Simulation summary

Task: estimate the LAK on r2SCAN geometries result for an O atom (bonded to 1 In, 1 Ga and 2 Zn at 1.87 to 2.36 Å) in amorphous In-Ga-Zn oxide (In:Ga:Zn = 1:2:1) (defect-free, quenched sample 2) (remark: such values missed their lab check; a learned potential made the glass).
Answer: ¹⁷O quadrupole coupling constant (C_Q) -2.36 MHz

Q: What does LAK give for Al on Si's site in a stack of amorphous SiO2 between TiN(001) electrodes with 1.7 more O per nm² (10.4 Å from the electrode's outer plane at interface 2, in the amorphous SiO2, at a site bonded to 4 O, 8.6×10¹³ per cm²) (remark: one site in one model)?
A: The charge state adopted at the electrode's Fermi energy is -1 e, the defect-to-electrode electron transfer (Bader charge analysis) is -0.49 and the Bader effective charge of the Al atom (negative = electrons gained) is 2.61 e.

Q: What does r²SCAN give for an O atom (bonded to 1 In and 3 Zn; 3.03 Å from the defect) at an O vacancy holding one H (charge +1; as H on metal; the missing O was bonded to 1 In and 4 Zn; nearest metals Zn at 1.8 Å, Zn at 2.2 Å, In at 2.2 Å, Zn at 2.6 Å and Zn at 2.7 Å) in amorphous indium-zinc oxide (1:5 In:Zn) (remark: such values missed their lab check; a learned potential made the glass)?
A: The ¹⁷O quadrupole coupling constant (C_Q) is 1.89 MHz and the EFG asymmetry parameter η is 0.80.

Q: What does rev-vdW-DF2//r2SCAN+rVV10 give for GeH4 on amorphous HfO2 with 6.7 OH/nm² (coverage 0.84 per nm², intact) (remark: not checked against measurements; one small patch, and a learned potential made the glass)?
A: The energy of adsorption, negative when adsorption is favorable is -0.32 eV.

Q: What does GGA-PBEsol give for TiO2 in the rutile structure with La on 1 of the Ti sites and F on 1 of the O sites in 8 formula units (lowest arrangement found, stress-free, space group P1, the ideal rutile cell's axes a ≤ b, single domain at 0 K and fixed strain) (remark: the same calculation in r2SCAN+rVV10 missed its lab check; the rutile cell is partly reconstructed; the cell is polar, so this may be a frozen ferroelectric's response; undoped rutile TiO2 comes out much too soft)?
A: The ⟨εs⟩ is 38.5, the εa(0) is 33.3, the static dielectric tensor component εbb is 34.0 and the c-axis static κ is 48.3.

Q: What does PBE0-D3(BJ)/SMD//B3LYP-D4 with no outer waters give for the aqueous conversion of [Ti(H3SiO4)(OH)2(H2O)3]⁺ (distorted octahedral, singlet, ligand bound by 1 O, protonated at O ×3) to [Ti(H3SiO4)(OH)2(H2O)2]⁺ (trigonal bipyramidal, singlet, ligand bound by 1 O, protonated at O ×3) (balanced by liquid water; ligand, in any protonation state: silicate) (remark: not checked against measurements)?
A: The ΔG° at 25 °C is 16.0 kJ mol⁻¹.

Task: estimate the r2SCAN+rVV10 result for the reaction O-H* + O-MoF5* → (O)2MoF4* + HF (later ligand exchange; following O-H* + MoF6 → O-MoF5* + HF; the grafted Mo is bonded to one O of the surface) on hydroxylated α-Al2O3(0001) with 15.3 bridging OH/nm² (1.37 nm² cell).
Answer: TS distance between the H and F atoms that become bonded 1.09 Å, TS distance between the Mo and O atoms that become bonded 1.98 Å, transition-state interatomic distance of the O–H bond broken in the reaction 1.27 Å, transition-state interatomic distance of the Mo–F bond broken in the reaction 2.26 Å and lower bound on the magnitude of the imaginary frequency at the transition state 457 1/cm

Q: What does optB88-vdW//r2SCAN+rVV10 give for an inhibitor layer of (dimethylamino)trimethylsilane (bound by SiMe3(NMe2) → SiC3H9* + C2H6N*) on O-precovered Mo(110) (θ = 0.5 ML, threefold hollows, 2×1 structure) (1.82 nm² cell) (remark: r2SCAN+rVV10 missed its lab check on layers' densities and losses; sensitive to the site)?
A: The stepwise reaction energy per added molecule for a coverage increase from 0 to 0.6 molecules/nm² is -2.10 eV, the stepwise reaction energy per added molecule for a coverage increase from 0.6 to 1.1 molecules/nm² is -2.09 eV and the stepwise reaction energy per added molecule for a coverage increase from 1.1 to 1.7 molecules/nm² is -0.61 eV.